r²SCAN+rVV10 predicts that SrRuO₃(010) [Pnma] with a SrZrO₃(010) [Pnma] overlayer (remark: it rests on a soft mode; this method missed its lab check) has a static permittivity of the film along the normal of 34.4. r²SCAN+rVV10 predicts that P4/nmm LaOCl(001) on Fm-3m Al(100) (remark: this method missed its lab check) has a static permittivity of the film along the normal of 10.5. r²SCAN+rVV10 gives Al(111) [Fm-3m] with a Zr₃GeO₈(101) [I-42m] overlayer, which rearranged (remark: this method missed its lab check) a static permittivity of the film along the normal of 26.0. r²SCAN+rVV10 predicts that TaC(100) [Fm-3m] with a ZrO₂(100) [Pca2₁] overlayer (remark: this method missed its lab check) has a static permittivity of the film along the normal of 21.1. r²SCAN+rVV10 predicts that Rh(110) [Fm-3m] with an YF₃(111) [Pnma] overlayer (remark: this method missed its lab check) has a static permittivity of the film along the normal of 11.4. r²SCAN+rVV10 gives MoO₂(001) [P4₂/mnm] with a ScAlN₂(010) [Pmc2₁] overlayer (remark: this method missed its lab check) a static permittivity of the film along the normal of 9.84. r²SCAN+rVV10 gives Mo₂N(100) [I4₁/amd] with a BaF₂(111) [Fm-3m] overlayer (remark: this method missed its lab check) a static permittivity of the film along the normal of 7.39. r²SCAN+rVV10 predicts that 1L MoSe₂ with a SiO₂(100) [I-42d] overlayer (remark: this method missed its lab check) has a static permittivity of the film along the normal of 3.79. r²SCAN+rVV10 predicts that Mo(110) [Im-3m] with a CaF₂(110) [Fm-3m] overlayer (remark: this method missed its lab check) has a static permittivity of the film along the normal of 6.96. r²SCAN+rVV10 gives Ir(100) [Fm-3m] with an YOF(0001) [R-3m] overlayer (remark: this method missed its lab check) a static permittivity of the film along the normal of 11.3. r²SCAN+rVV10 gives 1L GaSe with an YOF(0001) [R-3m] overlayer (remark: this method missed its lab check) a static permittivity of the film along the normal of 11.3. r²SCAN+rVV10 predicts that Ir(100) [Fm-3m] with a C(100) [Fd-3m] overlayer, which rearranged (remark: this method missed its lab check) has a static permittivity of the film along the normal of 5.83. r²SCAN+rVV10 gives Co(10-11) [P6₃/mmc] with an YScO₃(001) [Pnma] overlayer, which rearranged (remark: this method missed its lab check) a static permittivity of the film along the normal of 24.1. r²SCAN+rVV10 gives P-3m1 Mg(OH)2(0001) on P63/mmc Co(0001) (remark: this method missed its lab check) a static permittivity of the film along the normal of 4.05. r²SCAN+rVV10 gives WC(10-10) [P-6m2] with a LaScO₃(100) [Pnma] overlayer (remark: this method missed its lab check) a static permittivity of the film along the normal of 28.0. r²SCAN+rVV10 predicts that SrRuO₃(010) [Pnma] with a LaAlO₃(01-12) [R-3c] (distorted by relaxation) overlayer (remark: this method missed its lab check) has a static permittivity of the film along the normal of 26.0. r²SCAN+rVV10 gives Fd-3m La2Hf2O7(110) on Fm-3m Al(110) (remark: this method missed its lab check) a static permittivity of the film along the normal of 25.0. r²SCAN+rVV10 gives Mo(111) [Im-3m] with an YOF(01-12) [R-3m] overlayer (remark: this method missed its lab check) a static permittivity of the film along the normal of 12.0. r²SCAN+rVV10 predicts that Ni(111) [Fm-3m] with a BN(0001) [P6₃/mmc] overlayer (remark: this method missed its lab check) has a static permittivity of the film along the normal of 3.27. r²SCAN+rVV10 predicts that TiAl(101) [P4/mmm] with a Ga₂O₃(0001) [R-3c] overlayer (remark: this method missed its lab check) has a static permittivity of the film along the normal of 17.8. r²SCAN+rVV10 gives Ni(110) [Fm-3m] with a LaYO₃(100) [Pnma] overlayer (remark: this method missed its lab check) a static permittivity of the film along the normal of 27.1. r²SCAN+rVV10 predicts that 1L WS₂ with a SrF₂(111) [Fm-3m] overlayer (remark: this method missed its lab check) has a static permittivity of the film along the normal of 6.40. r²SCAN+rVV10 gives Fm-3m CaF2(111) on Fm-3m Au(111) (remark: this method missed its lab check) a static permittivity of the film along the normal of 6.91. r²SCAN+rVV10 predicts that RuAl(110) [Pm-3m] with a ZrO₂(110) [Pca2₁] overlayer (remark: this method missed its lab check) has a static permittivity of the film along the normal of 24.3.